{"compound": "cubic perovskite BaRuO3", "space_group": "Pm-3m", "system": "at 8 GPa", "method": "PBEsol", "calculated band gap [eV]": 0.00}
{"compound": "Zn2SSe", "space_group": "R3m, no. 160", "system": "at 1 GPa", "method": "PBE+D3", "calculated band gap [eV]": 1.60}
{"compound": "tetragonal perovskite lead titanate", "system": "at 2.5 GPa", "method": "PBE0", "calculated band gap [eV]": 3.51}
{"compound": "nitinol (TiNi)", "space_group": "P4/nmm, no. 129", "system": "at 7.5 GPa", "method": "r2SCAN", "calculated band gap [eV]": 0.00, "experiment": "TiNi (phase not stated) at ambient pressure: band gap = 0 eV (metallic, no gap)"}